Calculated properties

1. InGaS2, freestanding sheet: DFT (PBE) electron affinity (EA) 4.46 eV
2. MoSeTe in P3m1, Nb substituting for Mo (site 2 of 4), 8.33% Nb: DFT (PBE) (remark: doubtful) net spin magnetization integrated over the cell 0.000 μ_B, maximum local spin moment 0.000 μ_B
3. Cd3Br2Cl4 in P-1: PBE+D3(BJ) m_e* 0.34 mₑ
4. B2NP in R3m, (11-20) surface, 8.7 Å film: DFT (PBEsol) (remark: doubtful: it includes the strain energy of another functional's geometry) surface energy γ 0.65 J/m²
5. ZrTi3O8 in C222, neutral Ti interstitial, 36-atom cell: DFT (PBE) (remark: doubtful) net spin magnetization integrated over the cell 2 μ_B
6. ilmenite-type ZnSnO3 in R-3, (0001) surface, 19.1 Å film: DFT (PBE) ionization potential (IP) 6.88 eV
7. fluorite-type platinum dialuminide, neutral Pt vacancy (V_{Pt}), 48-atom cell: DFT (PBE) electronic density of states near the Fermi level (within about 0.4 eV) 0.379 states/eV per atom
8. NiPS3 (nickel hexathiohypodiphosphate), freestanding sheet: r2SCAN meta-GGA (remark: not the ground state) total magnetic moment per atom 0.40 Bohr magnetons per atom
9. WSSe in P3m1: PET-OMat-S+D3(BJ) (machine-learned potential) cell volume per atom 18.8 Å³ per atom
10. MgTaNbO6 in P-421m, (100) surface, 7.1 Å film: DFT (PBEsol) ionization potential (IP) 7.95 eV
11. CdZn4Se3Te2 in R3m, (11-20) surface, 8.3 Å film: DFT (PBEsol) surface energy γ 0.25 J/m²
12. HgZnSSe in P3m1, (11-20) surface, 8.1 Å film: DFT (PBEsol) surface energy γ 0.25 J/m²
13. matlockite-type BaFBr in P4/nmm, neutral Br interstitial (Br_{i}), 24-atom cell: DFT (PBE) (remark: doubtful) net spin magnetization integrated over the cell 0.333 μ_B, maximum local spin moment 0.148 μ_B
14. NaC in I41/acd, (110) surface, 7.2 Å film: HSE06@PBE ionization potential (IP) 5.86 eV
15. half-Heusler TaFeSb in F-43m, (110) surface, 10.5 Å film: r2SCAN meta-GGA (remark: doubtful) surface energy γ 2.24 J/m²
16. BaZrO3 (barium zirconium oxide) in I4/mcm, Sc on the Zr site (Sc_{Zr}), 1 in 6: DFT (PBE) substitutional energy 2.39 eV